{"formula": "amorphous InGaZnO₄ with 6.9 OH/nm²", "case": "tetrakis(dimethylamido)hafnium adsorbed on a full inhibitor layer of butanethiol (bound by BuSH + OH* → C4H9S* + H2O; 5.2 per nm²), 1.16 nm² cell, gas at 10 Pa", "xc": "transition-state theory on r2SCAN+rVV10", "remark": "not checked against measurements; one patch of a glass that a learned potential made; the slab has a lower form; with estimated vibrations", "base-10 logarithm of the equilibrium fractional coverage of the intact adsorbate at 250 °C, without reactions": -9.2}
{"formula": "low-cristobalite SiO₂ (101) facet terminated by single silanols at 4.9/nm²", "case": "C atom (in CH3Cl3Ta; bonded to 3 H and Ta) of the adsorbed product of the step O-TaCl4* + AlMe3 → O-TaMeCl3* + AlMe2Cl (earlier: TaCl5 binds at O-H and loses Cl as HCl), coverage 0.61 per nm²", "xc": "PBEsol ΔSCF on r2SCAN+rVV10 geometries", "remark": "not checked against measurements; the product may have lower forms", "ΔBE(C 1s) vs. C bonded to 3 H and Al in AlMe3(g) [eV]": 0.06}
{"formula": "hydroxylated (-111) face of monoclinic-phase HfO₂ bearing 2.3 terminal and 2.3 bridging OH groups per square nanometer", "case": "surface O atom (bonded to H and Hf, and to C of the adsorbate; 0.3 Å above the adsorbate-free surface's top heavy atom) beside intact adsorbed acetone, coverage 0.76 per nm²", "xc": "r2SCAN ΔSCF on r2SCAN+rVV10 geometries", "remark": "its lab check passed, but had no case like this; a bond of the surface opens", "E_B(O 1s) (adsorbate-free surface E_vac = 0, calibrated to one experimental line) [eV]": 538.12, "binding energy offset of the oxygen 1s photoemission peak from the substrate's own peak [eV]": 2.91, "initial-state component of the O 1s binding energy shift with respect to the substrate line [eV]": 1.82, "final-state component of the O 1s CLS (referenced to the substrate line) [eV]": 1.09}
{"formula": "gas-phase dissociative electron attachment e⁻ + Si(NHMe) → Si + NHMe⁻", "xc": "B2GP-PLYP-D3(BJ)//ωB97X-D3(BJ)", "remark": "not checked against measurements", "reaction threshold energy from thermochemistry at 0 K [eV]": 3.79}
{"formula": "*CHC → *C2 + *H on CN*-precovered Ru(0001), 3.9 CN* nm⁻²", "case": "1.02 nm² cell", "xc": "rev-vdW-DF2", "remark": "not checked against measurements", "ΔE_r (each adsorbed species calculated separately) [eV]": 0.75}
{"formula": "isolated slab with 6 metal-atom layers built from bulk P21/c ZrO₂ in the (010) orientation", "case": "at -3% biaxial strain, bare", "xc": "one-shot HSE06 on r2SCAN+rVV10 orbitals and geometries", "remark": "not checked against measurements", "surface energy σ (mean of both faces, relative to the equally strained crystal) [J/m²]": 1.26, "ΔE vs. unstrained bulk m-phase (P21/c) [meV per cation]": 391.1, "energy of the corresponding bulk at the same strain with respect to unstrained monoclinic (P21/c) bulk [meV per cation]": 59.3}
{"formula": "amorphous Ga₂O₃", "case": "O atom (bonded to 4 Ga at 1.83 to 2.13 Å), defect-free, quenched sample 2", "xc": "LAK on r2SCAN geometries", "remark": "such values missed their lab check; a learned potential made the glass", "¹⁷O quadrupolar coupling constant C_Q [MHz]": -3.08}
{"formula": "amorphous mixed oxide of indium, gallium and zinc in the atomic proportions 1:3:2", "case": "O vacancy holding two H (charge +1; as one H on metal and a hydroxyl; the missing O was bonded to 2 Ga and 2 Zn; nearest metals Zn at 1.7 Å, Ga at 1.9 Å, Ga at 2.3 Å, Zn at 2.5 Å and Ga at 3.4 Å)", "xc": "r2SCAN meta-GGA", "remark": "not checked against measurements; a learned potential made the glass; it may ionize in a larger cell; this form is never the stable one in HSE06", "overall ESR hyperfine broadening from In, Ga and H nuclei (standard deviation σ) [mT]": 63.1, "square root of the second central moment of the full EPR spectrum due to In, Ga and H hyperfine interactions without the nucleus contributing most [mT]": 38.4, "unpaired-spin participation ratio relative to the cell size (about 170 atoms)": 0.059}
{"formula": "bare (110) face of molybdenum", "case": "reaction MoO2(acac)2 → C10H13MoO6* + H* (by C-H scission; MoO2(acac)2 = bis(acetylacetonato)dioxomolybdenum) at a full inhibitor layer of bis(dimethylamino)dimethylsilane (bound by SiMe2(NMe2)2 → SiC6H17N2* + ½ H2; 2.0 per nm²), 1.54 nm² cell, gas at 10 Pa", "xc": "transition-state theory on rev-vdW-DF2//r2SCAN+rVV10", "remark": "not checked against measurements; the inhibitors move aside, over an unknown barrier; with estimated vibrations", "log10 of the reaction probability at 250 °C": -7.8}
{"formula": "Al(CH3CH(CH2)CH3)2(acac) adsorbed on Al-terminated θ-CuAl2(001)", "case": "acac: acetylacetonate", "xc": "optB88-vdW//rev-vdW-DF2", "remark": "the same calculation in rev-vdW-DF2 missed its lab check", "E_ads (negative if bound) [eV]": -2.30, "formation energy (reference phases: Al(s), CH₄(g), H₂O(g), H₂(g)) [eV]": 5.83}
{"formula": "Si(110) surface with its remaining dangling bonds terminated by H", "case": "reaction GeH3CH3(g) → GeH2CH3* + H* (dissociative adsorption) at two bonded surface atoms (bare Si and bare Si), 1.25 nm² cell", "xc": "r2SCAN+rVV10", "d(Ge-Si) of the new bond, product [angstrom]": 2.41, "d(H-Si) of the new bond, product [angstrom]": 1.50}
{"formula": "O vacancy near the HfO₂/SiO₂/Si₀.₇₅Ge₀.₂₅(001) interface (Si₀.₇₅Ge₀.₂₅ strained to Si)", "case": "0.3 Å into the Si0.75Ge0.25 from interface 1, the upper (001) face of Si0.75Ge0.25 against SiO2, total charge 0, reaction: Si-Si + HF → Si-F + H-Si", "xc": "RPBE", "remark": "one path at one site in one model; not checked against measurements", "ΔE_IS vs. neutral site + HF(g) [eV]": 0.82, "E_TS − E(site⁰) − E(HF, gas) [eV]": 1.88, "FS energy referenced to the separated reactants, neutral site and gas-phase HF [eV]": 0.30}